Simulation summary

Q: What does VASP (PBEsol with hybrid band edges) give for Be-doped BAs (10^19 cm⁻³) grown at 880 °C with an anion share of 1?
A: The log10 of the holes per cm³ is 19.00, the log10 of the solubility per cm³ is 19.17 and the supersaturation is -0.0796 eV.

Q: What does r²SCAN give for La2MgTe4 (space group Fd-3m)?
A: The calculated band gap is 1.11 eV.

Task: estimate the r²SCAN result for GdPd3P (space group #129) (remark: the magnetic order is undecided).
Answer: net moment 1.43 μB/atom

Task: estimate the r²SCAN+rVV10 result for monoclinic GaTe (space group C2/m).
Answer: energy of formation -0.42 eV/atom
Experiment gives it a formation enthalpy of -78 kJ/mol, or -0.40421 eV/atom (298 K, calorimetry).